Calculated properties

Formula  Symmetry  Case  Functional  Calculated VBM–CBM gap [eV]  measured
SrMgPd  No. 62  (100) surface plane, 15.0 Å thick film  hybrid DFT (HSE06)  0.00  -
LaPt<sub>2</sub>B<sub>2</sub>C  No. 139  -  hybrid DFT (HSE06)  0.00  band gap 0 eV (LuNi2B2C type, a metal, no gap)